At the HSE06 level, GaGeP in No. 156 shows a wavenumber of the lowest-lying optical phonon at the Brillouin zone centre (negative if imaginary) of 67.11 1/cm.
At the B3LYP+SOC level, Ag2CdSiSe4 in No. 121 (ε_[001] = -1%, uniaxial) shows a wavenumber of the lowest-lying optical phonon at the Brillouin zone centre (negative if imaginary) of 36.87 1/cm.
According to PBEsol, ordered Pb2ZnSe1.5Te1.5 in No. 8 (keeping the Pb4Cd2Se3Te3 lattice) has a wavenumber of the lowest-lying optical phonon at the Brillouin zone centre (negative if imaginary) of -26.11 1/cm.
At the rigid-ion Morse (force field) level, Li2SrTiO4 (lithium strontium titanium oxide) in No. 121 shows a wavenumber of the lowest-lying optical phonon at the Brillouin zone centre (negative if imaginary) of 163.5 1/cm.
At the PET-OMAD-S (machine-learned potential) level, AuSn2Sb in R-3m (+2% biaxial strain in the (0001) plane) shows a wavenumber of the lowest-lying optical phonon at the Brillouin zone centre (negative if imaginary) of 65.41 1/cm.
According to PBEsol, ordered Sr0.5Ca0.5Br in No. 166 (ε_[1-100] = +1.5%, uniaxial) has a wavenumber of the lowest-lying optical phonon at the Brillouin zone centre (negative if imaginary) of 32.79 1/cm.
At the PBEsol level, L12-ordered CrPt3 ((110) biaxial strain, ε = +2.25%) shows a wavenumber of the lowest-lying optical phonon at the Brillouin zone centre (negative if imaginary) of 110.7 1/cm.
At the r²SCAN level, tetragonal PtS ((110) biaxial strain, ε = -1.6%) shows a wavenumber of the lowest-lying optical phonon at the Brillouin zone centre (negative if imaginary) of 108.6 1/cm.
At the r²SCAN level, CuAsO4 in I-4 shows a wavenumber of the lowest-lying optical phonon at the Brillouin zone centre (negative if imaginary) of 202.4 1/cm, an isotropic average of the lattice thermal conductivity tensor at 300 K of 12.80 W/m-K, a phonon thermal conductivity perpendicular to the c-axis at 300 K of 16.20 W/m-K, a c-axis phonon thermal conductivity κph at T = 300 K of 6.000 W/m-K and an average lattice thermal conductivity of the isotopically pure crystal at 300 K of 12.84 W/m-K.
At the PBEsol level, In3YSb2Se6 in No. 8 shows a wavenumber of the lowest-lying optical phonon at the Brillouin zone centre (negative if imaginary) of 41.74 1/cm.
At the HSE06 level, BaMgOPo in No. 186 ((0001) biaxial strain, ε = +1%) shows a wavenumber of the lowest-lying optical phonon at the Brillouin zone centre (negative if imaginary) of 35.86 1/cm.
At the r²SCAN level, WRu3Al2 intermetallic in No. 123 ((100) biaxial strain, ε = +1%) shows a wavenumber of the lowest-lying optical phonon at the Brillouin zone centre (negative if imaginary) of 106.3 1/cm.
At the EAM (force field) level, PdAu2 intermetallic in No. 12 shows a wavenumber of the lowest-lying optical phonon at the Brillouin zone centre (negative if imaginary) of 71.97 1/cm.
According to PET-OMat-S (machine-learned potential), TaZrVN3 (tantalum zirconium vanadium nitride) in No. 143 has a wavenumber of the lowest-lying optical phonon at the Brillouin zone centre (negative if imaginary) of 150.0 1/cm.
At the MACE-MPA-0 (machine-learned potential) level, Co3CuAl2 intermetallic in No. 99 ((001) biaxial strain, ε = +1.5%) shows a wavenumber of the lowest-lying optical phonon at the Brillouin zone centre (negative if imaginary) of 120.3 1/cm.
According to PBEsol, Al2CO in No. 115 has a wavenumber of the lowest-lying optical phonon at the Brillouin zone centre (negative if imaginary) of 300.2 1/cm.
At the GFN1-xTB (tight binding) level, ordered In0.5Ga0.25Al0.25P in No. 6 (ε_[010] = -3%, uniaxial) shows a wavenumber of the lowest-lying optical phonon at the Brillouin zone centre (negative if imaginary) of 41.71 1/cm.
According to r²SCAN, CaPb2SnTe4 (calcium lead tin telluride) in No. 10 (ε_[001] = +2.4%, uniaxial) has a wavenumber of the lowest-lying optical phonon at the Brillouin zone centre (negative if imaginary) of -29.58 1/cm.
According to MACE-MPA-0 (machine-learned potential), TiNbAu intermetallic in No. 129 (+2.4% strain along the [100] axis, no transverse cell relaxation) has a wavenumber of the lowest-lying optical phonon at the Brillouin zone centre (negative if imaginary) of 72.42 1/cm.
At the PET-MAD-S 1.6 (machine-learned potential) level, BaAuIn3 intermetallic in No. 107 ((110) biaxial strain, ε = +1%) shows a wavenumber of the lowest-lying optical phonon at the Brillouin zone centre (negative if imaginary) of 46.76 1/cm.
According to MACE-MPA-0+D3(BJ) (machine-learned potential), H2HgNCl in No. 51 (ε_[010] = -0.5%, uniaxial) has a wavenumber of the lowest-lying optical phonon at the Brillouin zone centre (negative if imaginary) of 39.93 1/cm.
According to PBEsol, In3CuCl4 (indium copper chloride) in No. 121 has a wavenumber of the lowest-lying optical phonon at the Brillouin zone centre (negative if imaginary) of -48.79 1/cm, a mean electronic dielectric constant ε∞ of 4.504 and a polarization-averaged long-wavelength refractive index of 2.122.
At the PBEsol level, YFe2Ga2C (yttrium iron gallium carbide) in No. 123 ((001) biaxial strain, ε = -3%) shows a wavenumber of the lowest-lying optical phonon at the Brillouin zone centre (negative if imaginary) of 127.5 1/cm.
According to HSE06, Rb2Ca2SbBi in No. 99 has a wavenumber of the lowest-lying optical phonon at the Brillouin zone centre (negative if imaginary) of 42.95 1/cm.
According to HSE06, Ta2S5 (tantalum sulfide) in No. 65 has a wavenumber of the lowest-lying optical phonon at the Brillouin zone centre (negative if imaginary) of -206.5 1/cm.
At the rigid-ion Morse (force field) level, BaCa2O3 (barium calcium oxide) in No. 71 shows a wavenumber of the lowest-lying optical phonon at the Brillouin zone centre (negative if imaginary) of 26.97 1/cm.
According to HSE06, Pb3CdS4 (lead cadmium sulfide) in No. 12 has a wavenumber of the lowest-lying optical phonon at the Brillouin zone centre (negative if imaginary) of 46.17 1/cm.
At the r²SCAN level, Ti3C2 in P-3m1 shows a wavenumber of the lowest-lying optical phonon at the Brillouin zone centre (negative if imaginary) of 168.9 1/cm.
According to PBEsol, CoCN2 in P63/mmc (-3% biaxial strain in the (0001) plane) has a wavenumber of the lowest-lying optical phonon at the Brillouin zone centre (negative if imaginary) of 89.64 1/cm.
According to r2SCAN+D3(BJ), CdI2-type TiTe2 (ε_[1-100] = +1%, uniaxial) has a wavenumber of the lowest-lying optical phonon at the Brillouin zone centre (negative if imaginary) of 103.7 1/cm.
According to HSE06, τ-MnAl in No. 123 (ε_[100] = +0.5%, uniaxial) (remark: doubtful) has a wavenumber of the lowest-lying optical phonon at the Brillouin zone centre (negative if imaginary) of 250.6 1/cm.
At the HSE06 level, Ba2SiS4 in No. 40 shows a wavenumber of the lowest-lying optical phonon at the Brillouin zone centre (negative if imaginary) of 31.00 1/cm.